Simulation summary

Sn replacing Ag at the coherent twin interface with (111) twin plane in Ag (No. 225) (referenced to the corresponding site in the bulk crystal) was studied in r2SCAN (VASP) (remark: not checked against measurements), where its site energy at 0.0 Å from the fault center (hexagonal stacking) equals -0.025 eV, its E_seg (cubic stacking, 2.4 Å from the fault midplane) equals -0.009 eV and its E_seg (cubic stacking, 4.8 Å from the fault midplane) equals 0.000 eV.
Within PBEsol on rescaled r2SCAN geometries (VASP), Ir replacing Au at the coherent twin interface with (111) twin plane in Au (No. 225) (referenced to the corresponding site in the bulk crystal) (remark: not checked against measurements) is found to have a site energy at 0.0 Å from the fault center (hexagonal stacking) of 0.066 eV and an E_seg (cubic stacking, 2.4 Å from the fault midplane) of 0.045 eV.